First-principles data

crystal; symmetry; method; remark; heat of formation [eV per atom]
Ti2SiGe3; P3m1; MS2; doubtful: it includes the strain energy of another functional's geometry; 0.40
Ni2AuIn2; P3m1; WC; -; -0.16